Ba3Lu4O9 (R3), F on O's site, site 9b at 0.0 0.54 0.58, in the growth that favours it most by r2SCAN with HSE06 band edges → formation energy with Fermi level at valence band top (charge +1) -3.27 eV, formation energy with Fermi level at valence band top (charge 0) 1.29 eV
CuBaTeF (P4/nmm), (100) surface plane, outermost layer CuBaTeF, subsurface CuBaTeF, from the bulk band edges by HSE06 → electron affinity 1.9 eV
monoclinic zinc tungstate by r²SCAN → formation energy -2.1 eV per atom; vs measured: formation enthalpy = -293 kcal/mol (298 K)
Bi3Te2S (P-3m1) by r2SCAN+rVV10 → volume 32 Å³ per atom